Simulation summary

| Compound | Space group | Theory | ΔE$_f$ [eV/atom] |
|---|---|---|---|
| monoclinic AuScO$_3$ | C2/c, No. 15 | SevenNet-0 (machine-learned potential) | -1.76 |